{"compound": "Sr2MnCoO6", "space_group": "P4/mmm", "system": "biaxial ε_∥ = -1%, (110) plane", "method": "DFT (PBE)", "magnetic moment [μB per atom]": 0.54}
{"compound": "CoNi2Ru", "space_group": "P3m1", "method": "DFT (PBEsol)", "magnetic moment [μB per atom]": 0.55}
{"compound": "Mn3S2Se", "space_group": "I-4m2", "system": "FM spin arrangement", "method": "revPBE", "magnetic moment [μB per atom]": 2.50}
{"compound": "Eu3In2O5F2", "space_group": "I4/mmm", "method": "HSE03", "magnetic moment [μB per atom]": 1.75}
{"compound": "RuCo3Si4", "space_group": "R3", "system": "-2% biaxial strain in the (0001) plane", "method": "r²SCAN+rVV10", "magnetic moment [μB per atom]": 0.15}
{"compound": "SrZrCo4As4", "space_group": "C2/m", "system": "FM spin arrangement", "method": "WC", "magnetic moment [μB per atom]": 0.27}
{"compound": "TaV3O8", "space_group": "Cmmm", "method": "HSE03", "magnetic moment [μB per atom]": 0.33}
{"compound": "MnGaSe2Br", "space_group": "P2/m", "method": "DFT (PBE)", "remark": "not the ground state", "magnetic moment [μB per atom]": 0.96}